First-principles data

[DFT (r2SCAN)] monoclinic Pb4Se3Sr2Te3 in #12: E_mix (ref. SrPb2Te3 and SrPb2Se3, both Immm) = 18.36 meV/atom